Computed values

## As1 Br1 V1, ultrathin sheet, 2L, θ = 0°, As-over-hollow registry
PBE+D3(BJ) results
net magnetic moment μ: 0.24 μB/atom

## PdNiSiGe [Pm], 1 + 1 superlattice
MACE-MPA-0 (machine-learned potential) results
G_VRH: 56.39 GPa
VRH Young's modulus: 148.8 GPa
maximum phonon frequency at Γ (simulation cell): 348.7 cm⁻¹

## Cu1 Ga1 S1 Se1 [I2_12_12_1], 1/1 superlattice
PBE results
reciprocal of the direction-averaged inverse hole effective mass: 0.169 m_e

## SbNbC2, sheet
HSE03 results
remark: doubtful
valence band maximum below the vacuum level: 6.14 eV

## Na1 Sb1 Se2 [Pmmn]
PBE results
average volume per atom: 26.3 Å3/atom

## Bi1 Ni3 Sb1 Sn2 [Cm], 1/1 superlattice
PBEsol results
average distance from Bi to its 5 nearest neighbors: 2.719 Å
average distance from Sb to its 5 nearest neighbors: 2.648 Å

## VCoCuAl [P4mm]
PET-OMat-S (machine-learned potential) results
elastic tensor component C44: 123.2 GPa
maximum phonon frequency at Γ (simulation cell): 319.9 cm⁻¹
polycrystalline Poisson's ratio ν (Hill average): 0.314
polycrystalline longitudinal sound velocity: 5.982 km/s
speed of sound (shear waves, polycrystal): 3.114 km/s
elastic Debye temperature θD: 448.5 K

## C2 Nb1 Ta2 V1 [P3m1], 2/2 superlattice
PBEsol results
remark: doubtful: it includes the strain energy of another functional's geometry
formation energy per atom: -0.57 eV per atom

## C2 Hf3 N2 Zr3 [Pm], 2/2 superlattice
LDA results
average volume per atom: 14.1 Å3/atom

## Hg2 Se1 Te1 [P3m1]
PBE results
average volume per atom: 33.9 Å3/atom

## Cd1 Cu2 K2 Mn1 S4 [P-4m2], 1/1 superlattice
TPSS results
maximum local spin moment: 4.083 Bohr magnetons

## Ta2SiS2, sheet
PBE+D3(BJ) results
near-Fermi-level density of states (DOS, window half-width ≈ 0.2 eV): 0.343 states/eV per atom

## BiSbSTe2, sheet
PBE+D3(BJ) results
formation energy per atom: -0.19 eV per atom

## Li2TaNbO6 [R3]
HSE06@PBE results
theoretical band gap: 5.54 eV

## TaNbCN [P3], 2 + 2 superlattice
PET-MAD-S 1.6 (machine-learned potential) results
average volume per atom: 11.8 Å3/atom

## Cl8 Hf1 Sn1 [P2], 1/1 superlattice
PET-OMAD-S+D3(BJ) (machine-learned potential) results
G_VRH: 7.87 GPa
VRH Young's modulus: 19.72 GPa
maximum phonon frequency at Γ (simulation cell): 382.3 cm⁻¹
polycrystalline Poisson's ratio ν (Hill average): 0.253

## F8 Mg1 Sr2 Zn1 [P4/mmm], 2/2 superlattice
PBEsol results
formation energy per atom: -3.27 eV per atom

## Ag1 Co2 Pd1 [P-6m2], 1/1 superlattice
PBE+D2 results
average volume per atom: 13.4 Å3/atom

## platinum(IV) sulfide (PtS2), ultrathin sheet, bilayer, 180° twist, S on top of S
HSE06@PBE results
valence band maximum below the vacuum level: 6.62 eV

## O8 Ti1 V2 W1 [P2], 1/1 superlattice
HSEsol results
net magnetic moment μ: 0.33 μB/atom

## N6 Nb5 Ta1 [P-62m]
PW91 results
theoretical band gap: 0.00 eV

## Ga2 In1 O6 Sc1 [P-3m1], 1/1 superlattice
MACE-MPA-0 (machine-learned potential) results
formation energy per atom: -2.36 eV per atom

## Co2 Cu1 Mg1 N1 [P4/mmm], 2/2 superlattice
PBE results
remark: doubtful: the cell may not be fully relaxed
net magnetic moment μ: 0.43 μB/atom

## WSSe [P-6m2]
PBE+D3(BJ) results
formation energy per atom: -0.74 eV per atom